Computed values

| Crystal | Symmetry | Method | Result |
|---|---|---|---|
| Cu2O(SO4) | Pnnm | r²SCAN+U | mean Bader charge (Cu) 1.26 e; mean Bader charge (S) 4.07 e; mean Bader charge (O) -1.32 e |
| InMnTlBr6 | P-31c | r²SCAN+U+rVV10 | mean Bader charge (Tl) 0.72 e; mean Bader charge (Mn) 1.36 e; mean Bader charge (In) 1.54 e; mean Bader charge (Br) -0.60 e |